First-principles data

crystal, symmetry, functional, heat of formation [eV atom⁻¹], expt.
TmAgGe, #189, DFT (r2SCAN), -0.7, -
Zr2NiAl2, C2/c, DFT (r2SCAN), -0.5, -
In3Ga, #44, DFT (r2SCAN), 0.1, -
LaNiAs2, #119, DFT (r2SCAN), -1.0, -
Zr2N, #166, DFT (r2SCAN), -1.3, -
Rb2ZrBr8, #12, r2SCAN+rVV10, -1.4, -
GaVMoO6, #102, r2SCAN+U, -2.2, -
CrTi6S12, #12, DFT (r2SCAN), -1.5, -
SrCoGe2, #166, DFT (r2SCAN), -0.4, -
Sc6Rh7Al16, #225, DFT (r2SCAN), -0.9, -
SrPd2Zn5, #71, DFT (r2SCAN), -0.4, -
CaScZn17, #160, DFT (r2SCAN), -0.2, -
Cs4NaMn3Br12, #229, r2SCAN+U+rVV10, -1.6, -
CuMnTe2, P-4m2, r2SCAN+rVV10, -0.3, -
Ba3Ca3Mn2N8, #19, DFT (r2SCAN), -0.9, -
HfNiZn5, #123, DFT (r2SCAN), -0.2, -
LaZn9Ga3, C2/m, DFT (r2SCAN), -0.2, -
Ni3Pt, #123, DFT (r2SCAN), 0.0, -
HfIrSn, #189, DFT (r2SCAN), -0.8, -
barium hexachloroplatinate (BaPtCl6), #15, r2SCAN+rVV10, -1.6, "BaPtCl6 (phase not stated): formation enthalpy = -1180 kJ/mol (single crystal, 298 K)"
half-Heusler TaFeSb, #216, DFT (r2SCAN), -0.2, -
Mn2HfTiO6, R3, r2SCAN+U, -2.9, -
Pr2Co15Al2, #166, DFT (r2SCAN), -0.1, -
B2 lanthanum arsenide, -, r2SCAN+rVV10, -1.5, "LaAs (NaCl structure, Fm-3m): formation enthalpy = -73 kcal/mol"
TaW, Pm-3m, DFT (r2SCAN), -0.1, -
C12H23PSe, #2, r2SCAN+rVV10, -0.2, -
Ni3RhPt3, #148, DFT (r2SCAN), -0.1, -
Na3NpV2Se6, C2/m, DFT (r2SCAN), -1.4, -
Zr2MoCu, P4/mmm, DFT (r2SCAN), -0.1, -
ScFe4Ga8, #139, DFT (r2SCAN), -0.2, -
AuRhCl4, #15, r2SCAN+rVV10, -0.7, -
Ta2AuAl, #47, DFT (r2SCAN), -0.2, -